Formula  Symmetry  Theory  Cell volume per atom [A^3/atom]
ZnSc8Hf7N16  R-3m  r2SCAN  11.4
La3AgIn2Se8  Pmc2_1  r2SCAN  26.4
Rb10Cu2Cd3Sn3Sb2  Cmcm  r2SCAN  39.4
Zr3B4N  P-6m2  r2SCAN  10.7